According to r2SCAN with HSE06 band edges, Pm$_{\mathrm{Cu}}$ in monoclinic Cu$_{2}$Ga$_{2}$Se$_{3}$S (C2) (growth conditions most conducive to defect formation) (remark: further charges may be stable) has an E$_{f}$(q = +2, E$_{F}$ = E$_{VBM}$) of 1.22 eV, an E$_{f}$(q = +1, E$_{F}$ = E$_{VBM}$) of 2.56 eV and an E$_{f}$(q = 0, E$_{F}$ = E$_{VBM}$) of 3.76 eV.
At the r2SCAN+rVV10 with HSE06 band edges level, Zn on Ga's site in wurtzite GaSb (P63mc) (in the growth that favours it most) shows an E$_{f}$(q = 0, E$_{F}$ = E$_{VBM}$) of 0.10 eV and an E$_{f}$(q = -1, E$_{F}$ = E$_{VBM}$) of 0.12 eV.